Relaxed structures from a DFT study of these cases, among others:
- the reaction AlI* + F* + HI(g) → AlI2* + HF(g) at a top Al atom (originally bonded to 3 F and 3 O) on fluorinated α-Al2O3(0001), with 10.2 F per nm²
- the reaction AlI2* + F* → Al vacancy + AlFI2(g) at a top Al atom (originally bonded to 3 F and 3 O) on fluorinated α-Al2O3(0001), with 10.2 F per nm²
- the reaction Al* + 3 F* → Al vacancy + AlF3(g) at a top Al atom (originally bonded to 3 F and 3 O) on fluorinated α-Al2O3(0001), with 10.2 F per nm²
- the reaction Al* + 3 F* + 2 HI(g) → Al vacancy + AlFI2(g) + 2 HF(g) at a top Al atom (originally bonded to 3 F and 3 O) on fluorinated α-Al2O3(0001), with 10.2 F per nm²
- gaseous AlFI2
- the reaction AlI* + F* + SiI4(g) → AlI2* + SiFI3(g) at a top Al atom (originally bonded to 3 F and 3 O) on fluorinated α-Al2O3(0001), with 10.2 F per nm²
- the reaction Al* + 3 F* + 2 SiI4(g) → Al vacancy + AlFI2(g) + 2 SiFI3(g) at a top Al atom (originally bonded to 3 F and 3 O) on fluorinated α-Al2O3(0001), with 10.2 F per nm²
- a top Al atom (originally bonded to 3 F and 3 O) carrying 1 I (the surface has 1 F fewer) on fluorinated α-Al2O3(0001), with 10.2 F per nm²

They can include metastable forms and reference structures, such as a clean host or a free molecule. Learned potentials proposed many of the starting structures, and made any amorphous part.

A slab (Al56F26I2O70), relaxed in r2SCAN+rVV10 with the first 42 atoms held:
154
Lattice="12.5758 0 0 -6.2879 10.891 0 0 0 30" pbc="T T F"
F 8.126 1.446 6.001
F 3.639 3.002 6.001
F -0.848 4.56 6
F 7.23 6.113 6.001
F 2.74 7.672 6
F -1.755 9.225 6
F 6.331 10.783 6
Al 0.031 0.167 7.603
Al 8.114 1.724 7.604
Al 3.624 3.28 7.603
Al -0.867 4.836 7.604
Al 7.217 6.391 7.604
Al 2.726 7.947 7.604
Al -1.766 9.503 7.603
F 8.436 0.029 8.319
F 3.944 1.584 8.319
F -0.547 3.14 8.318
F 7.538 4.697 8.318
F 3.046 6.253 8.318
F -1.445 7.808 8.318
F 6.639 9.364 8.318
O 11.106 0.622 8.385
O 1.325 1.072 8.357
O 6.614 2.178 8.385
O 9.409 2.628 8.357
O 2.123 3.734 8.385
O 4.918 4.184 8.357
O -2.368 5.29 8.385
O 0.427 5.74 8.357
O 5.716 6.846 8.385
O -4.065 7.295 8.357
O 1.225 8.402 8.385
O 4.02 8.852 8.357
O -3.267 9.957 8.384
O -0.472 10.407 8.357
Al 5.508 1.033 9.221
Al 1.017 2.589 9.221
Al 9.102 4.145 9.221
Al 4.61 5.701 9.221
Al 0.118 7.257 9.221
Al -4.372 8.813 9.221
Al 3.712 10.369 9.221
Al 2.67 0.473 9.545
Al 10.747 2.027 9.538
Al 6.251 3.581 9.55
Al 1.767 5.135 9.543
Al -2.73 6.695 9.539
Al 5.363 8.25 9.536
Al 0.865 9.808 9.542
O 4.301 0.112 10.472
O 6.817 0.519 10.494
O 9.612 0.906 10.476
O -0.204 1.672 10.469
O 2.323 2.086 10.489
O 5.124 2.452 10.484
O 7.878 3.222 10.467
O 10.41 3.637 10.488
O 0.621 4.012 10.479
O 3.386 4.777 10.463
O 5.917 5.199 10.475
O 8.715 5.568 10.47
O -1.104 6.332 10.471
O 1.42 6.746 10.488
O 4.222 7.126 10.458
O 6.99 7.894 10.451
O -3.058 8.305 10.477
O -0.269 8.682 10.475
O 2.494 9.444 10.465
O 5.015 9.866 10.481
O -4.751 10.247 10.467
Al 0.025 0.011 11.3
Al 8.081 1.566 11.304
Al 3.608 3.119 11.317
Al -0.897 4.683 11.296
Al 7.194 6.243 11.297
Al 2.716 7.783 11.281
Al -1.786 9.349 11.292
Al 0.895 2.598 11.813
Al 8.934 4.173 11.819
Al 4.492 5.69 11.808
Al -0.012 7.241 11.818
Al -4.481 8.815 11.816
Al 3.599 10.355 11.799
Al 5.368 1.044 11.869
O 11.191 0.499 12.621
O 9.185 2.524 12.63
O 2.178 3.613 12.643
O 4.697 4.053 12.62
O 7.431 4.806 12.646
O 0.204 5.576 12.65
O 2.977 6.362 12.636
O 5.77 6.745 12.605
O 8.304 7.161 12.622
O 1.284 8.284 12.615
O 3.8 8.705 12.642
O 6.568 9.481 12.589
O -3.169 9.847 12.602
O 8.398 0.142 12.659
O 1.075 0.989 12.673
O 3.848 1.665 12.686
O 6.698 2.041 12.671
O -0.641 3.225 12.7
O -2.315 5.15 12.655
O -1.504 7.905 12.661
O -0.666 10.278 12.704
Al 10.744 2.059 13.425
Al 5.466 8.351 13.532
Al 0.963 9.888 13.517
Al 1.859 5.225 13.554
Al -2.676 6.797 13.615
Al 2.65 0.521 13.658
Al 6.296 3.67 13.66
Al 8.049 1.617 13.935
Al 3.574 3.104 13.913
Al -1.021 4.667 13.902
Al 7.092 6.251 13.886
Al 2.6 7.762 13.875
Al -1.884 9.327 13.879
Al 6.284 10.857 13.931
F 7.013 0.386 14.715
F 5.104 2.742 14.732
O 5.983 5.15 14.749
F 8.697 5.697 14.67
O 1.473 6.639 14.711
O 6.786 7.783 14.712
O -2.993 8.227 14.739
O 5.075 9.747 14.672
F -2.217 10.822 14.73
O 9.653 1.106 14.819
O 2.458 2.005 14.802
O 7.693 3.125 14.79
F 0.579 4.107 14.792
O 3.172 4.645 14.751
O -1.301 6.178 14.779
F 4.134 7.241 14.819
F -0.328 8.823 14.823
O 2.251 9.281 14.754
O -4.777 10.44 14.752
O -0.456 1.556 14.921
O 10.489 3.523 14.924
Al 3.56 10.254 15.319
Al -4.533 8.812 15.445
Al 0.981 2.466 15.481
Al 4.469 5.546 15.509
Al -0.015 7.117 15.493
Al 8.826 4.065 15.741
Al 10.703 2.029 16.091
F 9.364 2.751 16.944
F 8.483 5.074 17.002
F 4.356 5.761 17.127
F 0.037 7.31 17.117
F -4.567 8.87 17.091
I 0.187 2.997 17.816
I 4.096 10.691 17.766

A slab (Al56F26I2O70), relaxed in r2SCAN+rVV10 with the first 42 atoms held:
154
Lattice="12.5758 0 0 -6.2879 10.891 0 0 0 30" pbc="T T F"
F 8.126 1.446 6.001
F 3.639 3.002 6.001
F -0.848 4.56 6
F 7.23 6.113 6.001
F 2.74 7.672 6
F -1.755 9.225 6
F 6.331 10.783 6
Al 0.031 0.167 7.603
Al 8.114 1.724 7.604
Al 3.624 3.28 7.603
Al -0.867 4.836 7.604
Al 7.217 6.391 7.604
Al 2.726 7.947 7.604
Al -1.766 9.503 7.603
F 8.436 0.029 8.319
F 3.944 1.584 8.319
F -0.547 3.14 8.318
F 7.538 4.697 8.318
F 3.046 6.253 8.318
F -1.445 7.808 8.318
F 6.639 9.364 8.318
O 11.106 0.622 8.385
O 1.325 1.072 8.357
O 6.614 2.178 8.385
O 9.409 2.628 8.357
O 2.123 3.734 8.385
O 4.918 4.184 8.357
O -2.368 5.29 8.385
O 0.427 5.74 8.357
O 5.716 6.846 8.385
O -4.065 7.295 8.357
O 1.225 8.402 8.385
O 4.02 8.852 8.357
O -3.267 9.957 8.384
O -0.472 10.407 8.357
Al 5.508 1.033 9.221
Al 1.017 2.589 9.221
Al 9.102 4.145 9.221
Al 4.61 5.701 9.221
Al 0.118 7.257 9.221
Al -4.372 8.813 9.221
Al 3.712 10.369 9.221
Al 2.673 0.477 9.539
Al 10.748 2.032 9.537
Al 6.252 3.583 9.549
Al 1.765 5.133 9.549
Al -2.728 6.693 9.54
Al 5.358 8.244 9.537
Al 0.867 9.807 9.539
O 4.3 0.108 10.471
O 6.817 0.521 10.498
O 9.613 0.904 10.472
O -0.203 1.672 10.462
O 2.325 2.083 10.49
O 5.128 2.452 10.479
O 7.881 3.225 10.466
O 10.411 3.641 10.487
O 0.624 4.01 10.481
O 3.386 4.777 10.465
O 5.916 5.198 10.475
O 8.714 5.571 10.473
O -1.11 6.338 10.468
O 1.419 6.749 10.48
O 4.22 7.123 10.464
O 6.987 7.892 10.46
O -3.064 8.309 10.484
O -0.27 8.685 10.472
O 2.495 9.442 10.462
O 5.02 9.861 10.481
O -4.751 10.242 10.464
Al 0.026 0.018 11.263
Al 8.09 1.574 11.305
Al 3.611 3.125 11.325
Al -0.893 4.686 11.313
Al 7.188 6.229 11.301
Al 2.708 7.772 11.287
Al -1.78 9.349 11.286
Al 0.9 2.61 11.831
Al 8.946 4.178 11.824
Al 4.468 5.688 11.827
Al -0.017 7.24 11.818
Al -4.488 8.798 11.807
Al 3.587 10.347 11.791
Al 5.395 1.052 11.851
O 11.183 0.5 12.599
O 9.191 2.525 12.628
O 4.705 4.056 12.627
O 0.196 5.599 12.629
O 5.768 6.739 12.616
O 8.301 7.159 12.629
O 1.273 8.292 12.609
O 3.795 8.7 12.632
O 6.578 9.47 12.621
O -3.201 9.854 12.617
O 8.397 0.145 12.654
O 1.08 0.959 12.658
O 3.877 1.675 12.652
O 6.71 2.047 12.672
O -0.634 3.22 12.685
O 2.194 3.602 12.654
O 7.437 4.806 12.651
O -2.306 5.143 12.669
O 2.952 6.351 12.656
O -1.521 7.917 12.66
O -0.678 10.283 12.703
Al 10.753 2.079 13.423
Al 2.707 0.56 13.529
Al 5.435 8.32 13.545
Al 0.96 9.892 13.512
Al -2.674 6.783 13.617
Al 6.298 3.672 13.667
Al 1.807 5.19 13.652
Al 6.199 10.829 13.849
Al 8.061 1.619 13.937
Al 3.556 3.123 13.939
Al -0.957 4.67 13.933
Al 7.103 6.249 13.893
Al 2.585 7.757 13.87
Al -1.884 9.318 13.879
F 7.01 0.392 14.709
F 5.108 2.739 14.727
F 0.581 4.262 14.737
F 8.702 5.701 14.678
O 1.474 6.678 14.742
O 6.791 7.795 14.729
O -3.029 8.252 14.739
O 2.242 9.288 14.737
O 5.05 9.725 14.661
F -2.258 10.805 14.719
O 9.661 1.111 14.818
O 2.508 1.942 14.766
O 7.711 3.124 14.801
O 3.198 4.658 14.774
O 5.999 5.155 14.762
O -1.32 6.206 14.778
F 4.152 7.25 14.801
F -0.347 8.832 14.828
O -0.449 1.457 14.913
O 10.526 3.504 14.913
O -4.874 10.573 14.92
Al 3.542 10.258 15.32
Al 4.485 5.556 15.521
Al -0.024 7.117 15.511
Al -4.547 8.81 15.473
Al 1.195 1.374 15.673
Al 8.87 4.043 15.743
Al 10.785 2.028 16.067
F 9.48 2.761 16.965
F 8.518 5.054 17.003
F 4.407 5.825 17.134
F -0.021 7.341 17.132
F -4.557 9.013 17.109
I 0.443 2.566 17.783
I 4.001 10.631 17.775

A slab (Al56F26I2O70), relaxed in r2SCAN+rVV10 with the first 42 atoms held:
154
Lattice="12.5758 0 0 -6.2879 10.891 0 0 0 30" pbc="T T F"
F 8.126 1.446 6.001
F 3.639 3.002 6.001
F -0.848 4.56 6
F 7.23 6.113 6.001
F 2.74 7.672 6
F -1.755 9.225 6
F 6.331 10.783 6
Al 0.031 0.167 7.603
Al 8.114 1.724 7.604
Al 3.624 3.28 7.603
Al -0.867 4.836 7.604
Al 7.217 6.391 7.604
Al 2.726 7.947 7.604
Al -1.766 9.503 7.603
F 8.436 0.029 8.319
F 3.944 1.584 8.319
F -0.547 3.14 8.318
F 7.538 4.697 8.318
F 3.046 6.253 8.318
F -1.445 7.808 8.318
F 6.639 9.364 8.318
O 11.106 0.622 8.385
O 1.325 1.072 8.357
O 6.614 2.178 8.385
O 9.409 2.628 8.357
O 2.123 3.734 8.385
O 4.918 4.184 8.357
O -2.368 5.29 8.385
O 0.427 5.74 8.357
O 5.716 6.846 8.385
O -4.065 7.295 8.357
O 1.225 8.402 8.385
O 4.02 8.852 8.357
O -3.267 9.957 8.384
O -0.472 10.407 8.357
Al 5.508 1.033 9.221
Al 1.017 2.589 9.221
Al 9.102 4.145 9.221
Al 4.61 5.701 9.221
Al 0.118 7.257 9.221
Al -4.372 8.813 9.221
Al 3.712 10.369 9.221
Al 2.674 0.478 9.538
Al 10.747 2.033 9.538
Al 6.251 3.582 9.548
Al -2.725 6.693 9.539
Al 5.358 8.244 9.534
Al 0.867 9.807 9.54
Al 1.761 5.132 9.554
O 4.302 0.108 10.47
O 6.817 0.522 10.496
O 9.613 0.904 10.471
O -0.205 1.674 10.465
O 2.324 2.083 10.49
O 5.127 2.453 10.479
O 7.882 3.223 10.464
O 10.413 3.642 10.492
O 0.619 4.01 10.491
O 3.382 4.777 10.466
O 5.914 5.197 10.469
O 8.719 5.569 10.47
O -1.11 6.337 10.475
O 1.417 6.75 10.488
O 4.217 7.123 10.464
O 6.988 7.892 10.452
O -3.06 8.31 10.481
O -0.266 8.685 10.475
O 2.494 9.441 10.463
O 5.019 9.859 10.477
O -4.748 10.242 10.459
Al 0.027 0.015 11.254
Al 8.091 1.573 11.303
Al 3.608 3.123 11.327
Al -0.897 4.689 11.332
Al 7.189 6.228 11.286
Al 2.709 7.773 11.295
Al -1.775 9.35 11.285
Al 0.892 2.611 11.84
Al 8.946 4.175 11.821
Al 4.46 5.688 11.824
Al -0.008 7.239 11.825
Al -4.479 8.798 11.798
Al 3.583 10.348 11.788
Al 5.394 1.052 11.85
O 8.392 0.143 12.65
O 11.185 0.491 12.593
O 9.195 2.529 12.628
O 4.698 4.059 12.624
O 7.428 4.809 12.631
O 0.194 5.596 12.643
O 5.765 6.739 12.602
O 8.305 7.16 12.613
O 1.278 8.299 12.63
O 3.794 8.701 12.632
O 6.585 9.466 12.6
O -3.193 9.853 12.611
O 1.081 0.957 12.65
O 3.875 1.676 12.653
O 6.707 2.052 12.669
O -0.645 3.214 12.722
O 2.187 3.602 12.661
O -2.306 5.129 12.687
O 2.951 6.354 12.663
O -1.514 7.917 12.659
O -0.674 10.286 12.706
Al 10.749 2.053 13.445
Al 2.708 0.556 13.528
Al 5.446 8.317 13.521
Al 0.965 9.9 13.53
Al -2.667 6.786 13.606
Al 6.287 3.68 13.652
Al 1.799 5.194 13.662
Al 6.214 10.823 13.831
Al 8.053 1.639 13.931
Al 3.545 3.12 13.945
Al 7.097 6.252 13.866
Al 2.592 7.765 13.888
Al -1.877 9.321 13.877
Al -0.97 4.646 13.979
F 8.694 5.704 14.626
O 5.078 9.702 14.637
F 7.012 0.404 14.712
F 5.106 2.745 14.724
O 6.799 7.789 14.709
O -3.021 8.248 14.731
F -2.253 10.806 14.718
O 9.641 1.121 14.767
O 2.497 1.937 14.767
O 7.711 3.159 14.78
F 0.578 4.263 14.769
O 3.195 4.659 14.777
O 6.001 5.161 14.752
O -1.325 6.202 14.784
O 1.474 6.685 14.753
F 4.154 7.247 14.806
F -0.333 8.838 14.824
O 2.278 9.306 14.779
O -0.456 1.446 14.906
O -4.86 10.556 14.89
O 10.504 3.482 15.043
Al 3.602 10.293 15.281
Al 4.487 5.555 15.517
Al -0.03 7.115 15.519
Al -4.542 8.798 15.46
Al 1.196 1.335 15.674
Al 8.856 4.116 15.71
Al 10.76 1.885 16.129
F 10.565 0.053 16.755
F 8.71 5.234 16.93
F 4.441 5.815 17.133
F -0.024 7.37 17.134
F -4.568 9.006 17.095
I 0.468 2.136 17.925
I 9.012 2.416 17.949
